First-principles data

Formula & Symmetry & Case & Method & Remark & Result \\
\hline
Ir(111)-(2×2)-O (θ = 1/4, fcc sites) & - & surface Ir atom (bonded to O and 9 Ir, and to Br of the adsorbate; 1.1 Å below the adsorbate-free surface's top heavy atom) beside intact adsorbed SiBr4, adsorbed at an areal density of 0.98/nm² & r2SCAN on r2SCAN+rVV10 geometries & at best metastable, as a reacted form is lower & Bader charge of Ir (ground state) 0.30 e; Bader charge of Ir (with the core hole, counting its charge) 0.13 e \\
Ir_i in amorphous SrTiO$_{3}$ & - & q = +1, mean over supercells & r²SCAN & a learned potential made the glass & Bader charge of Ir (at the start of migration) 0.50 e; net spin moment (at the start of migration) 0.0 μB; distance from Ir to its nearest atom (at the start of migration) 2.02 Å; strain energy of the glass (at the start of migration) 1.71 eV \\
an extra Ir atom in amorphous MgAl2O4 & - & charge +1, mean over cells & r²SCAN & a learned potential made the glass & Bader charge of Ir (at the transition state of migration) 0.17 e; net spin moment (at the transition state of migration) 0.0 μB; distance from Ir to its nearest atom (at the transition state of migration) 2.03 Å; strain energy of the glass (at the transition state of migration) 3.44 eV \\
Ir_i in amorphous HfAl$_{2}$O$_{5}$ & - & defect charge 0, energetically preferred site of each cell, arithmetic mean over cells & r²SCAN & a learned potential made the glass & Bader charge of Ir -0.12 e; net spin moment 1 μB \\
an extra Ir atom in amorphous ZnSnO3 & - & charge +3, mean over cells' lowest sites & r²SCAN & a learned potential made the glass & Bader charge of Ir 1.43 e; net spin moment 0.0 μB \\
ZrB$_{2}$ & P6/mmm, #191 & point defect $\mathrm{Ir_{B}}$ & r²SCAN & - & Bader charge of Ir -1.75 e; magnetic moment of Ir 0 μB; relaxation volume 17.6 Å³; shortest Ir-B distance 2.03 Å; shortest Ir-Zr distance 2.64 Å \\
Ir_i in amorphous Al$_{2}$SiO$_{5}$ & - & defect charge +1, energetically preferred site of each cell, arithmetic mean over cells & r²SCAN & a learned potential made the glass & Bader charge of Ir 0.32 e; net spin moment 0.0 μB \\
Ta$_{2}$N & P$\bar{3}$1m, #162 & vacancy-mediated migration of Ir, occupying the Ta lattice site, associated with a missing Ta atom & r²SCAN & - & Bader charge of Ir (in the lowest state) -0.77 e; magnetic moment of Ir (in the lowest state) 0 μB; relaxation volume (in the lowest state) -4.9 Å³; shortest Ir-N distance (in the lowest state) 2.11 Å \\
W & Pm-3n & interstitial Ir & r²SCAN & - & Bader charge of Ir -1.47 e; magnetic moment of Ir 0 μB; relaxation volume 23.5 Å³; shortest Ir-W distance 2.35 Å \\
an extra Ir atom in amorphous Y2O3 & - & charge +1, mean over cells' lowest sites & r²SCAN & a learned potential made the glass & Bader charge of Ir 0.33 e; net spin moment 0.0 μB \\
an extra Ir atom in organosilicate glass (SiCOH) with CH2 as a quarter of its bridges & - & charge +3, mean over cells' lowest sites & r²SCAN & the glass is a bond-switching model & Bader charge of Ir 0.10 e; net spin moment 0.0 μB \\
Ta & Im-3m & Ir migration by the interstitial mechanism & r²SCAN & - & Bader charge of Ir (in the lowest state) -1.99 e; magnetic moment of Ir (in the lowest state) 0 μB; relaxation volume (in the lowest state) 24.2 Å³; shortest Ir-Ta distance (in the lowest state) 2.35 Å \\